Q: What does r2SCAN give for rutile OsO2?
A: The bare conduction-electron plasma energy E_p is 3.44 eV, the smallest principal Drude plasma energy ħω_p is 3.20 eV, the energy of the lowest plasmon mode is 2.63 eV, the energy width of the transparent range above the plasmon is 0.77 eV, the −ε′/ε″ (633 nm) is 2.1 and the solar absorptance α_s (opaque) is 39 %.

Task: estimate the r2SCAN result for tetragonal BaRhPdSb2 in P4/nmm.
Answer: bare conduction-electron plasma energy E_p 4.31 eV, smallest principal Drude plasma energy ħω_p 3.07 eV, energy of the lowest plasmon mode 12.31 eV, −ε′/ε″ (633 nm) 0.64, solar absorptance α_s (opaque) 43 % and light transmittance τ_v of a 10 nm layer 57 %

Task: estimate the r2SCAN result for tetragonal Pd2CuAg in P4/mmm.
Answer: bare conduction-electron plasma energy E_p 6.48 eV, smallest principal Drude plasma energy ħω_p 6.00 eV, −ε′/ε″ (633 nm) 0.55, solar absorptance α_s (opaque) 34 %, light transmittance τ_v of a 10 nm layer 31 % and energy width ΔE of the hyperbolic window 0.00 eV

Q: What does r2SCAN give for cubic Gd3ZrO in Pm-3m?
A: The bare conduction-electron plasma energy E_p is 2.15 eV, the energy of the lowest plasmon mode is 12.66 eV, the −ε′/ε″ (633 nm) is 0.16, the solar absorptance α_s (opaque) is 42 %, the light transmittance τ_v of a 10 nm layer is 28 % and the avg. Im ε_inter for λ from 800 to 2500 nm is 37.